Calculated properties

Ba3In2Ge4 [C2/m, #12] by r2SCAN meta-GGA => interband ε2 (0.5 eV) 18, interband ε2 (0.75 eV) 12, interband ε2 (1 eV) 10, interband ε2 (1.25 eV) 9.1, interband ε2 (1.5 eV) 10, interband ε2 (2 eV) 13
Na3Cu(NO3)(P2O7)·3H2O [P21/m, #11] by r2SCAN meta-GGA => energy above hull 0.0 meV/atom, cohesive energy 4.24 eV/atom, density 2.50 g/cm³